DFT results

Formula, Symmetry, Case, Functional, Remark, Density of states within about 0.4 eV of the Fermi level [states/eV per atom]
TiCoSi, P-62m, -, DFT (r2SCAN), "doubtful: the average over energy may be far from the value at the Fermi level itself, and can even change the other way", 0.632
Pd2Au8Al, P-1, "neutral Au vacancy (VAu) (site 1 of 4), 33-atom supercell", DFT (r2SCAN), -, 0.347
WMo9Ge4Si2, P1, -, optB88-vdW, -, 0.636
AgCu4Bi, F-43m, "substitutional Ni impurity at the Cu site (NiCu), 1 out of 16", DFT-PBEsol, -, 0.345